DFT results

Mg₂TiAl (space group P4/mmm, #123)
functional: DFT-PBEsol
remark: without LO-TO splitting
maximum zone-center phonon frequency (no LO-TO splitting): 327 1/cm

CdBeTiSe₄ (space group I4̄, #82)
functional: PET-MAD-S 1.6 (machine-learned potential)
remark: without LO-TO splitting
maximum zone-center phonon frequency (no LO-TO splitting): 452 1/cm

Zn2SeO (space group P-4m2)
functional: PBEsol+U+D4
remark: without LO-TO splitting
maximum zone-center phonon frequency (no LO-TO splitting): 465 1/cm

Fe₂AgSe₂ (space group I4/mmm, #139)
functional: PET-OMat-S (machine-learned potential)
remark: without LO-TO splitting
maximum zone-center phonon frequency (no LO-TO splitting): 283 1/cm

cesium orthovanadate (Cs₃VO₄) (space group Imm2, #44)
functional: PET-MAD-S 1.6+D3(BJ) (machine-learned potential)
remark: without LO-TO splitting
maximum zone-center phonon frequency (no LO-TO splitting): 840 1/cm

Au2CuZrTe4 (space group I-42m)
functional: PET-MAD-S 1.6 (machine-learned potential)
remark: without LO-TO splitting
maximum zone-center phonon frequency (no LO-TO splitting): 204 1/cm

TaAl₆ (space group C2/m, #12)
functional: DFT (r2SCAN)
remark: without LO-TO splitting
maximum zone-center phonon frequency (no LO-TO splitting): 342 1/cm

La₃Ru₂Sn₃ (space group C2/m, #12)
functional: DFT-PBEsol
remark: without LO-TO splitting
maximum zone-center phonon frequency (no LO-TO splitting): 233 1/cm

KIrTe₂ (space group P3̄m1, #164)
functional: GAM
remark: without LO-TO splitting
maximum zone-center phonon frequency (no LO-TO splitting): 162 1/cm

Nb3MnFe2 (space group P4/mmm)
functional: PET-OMat-S (machine-learned potential)
remark: without LO-TO splitting
maximum zone-center phonon frequency (no LO-TO splitting): 253 1/cm

In3S4 (space group C2/m)
functional: PET-OMat-S (machine-learned potential)
remark: without LO-TO splitting
maximum zone-center phonon frequency (no LO-TO splitting): 254 1/cm

Li2CaMgF6 (space group R3)
functional: DFT-PBEsol
remark: without LO-TO splitting
maximum zone-center phonon frequency (no LO-TO splitting): 443 1/cm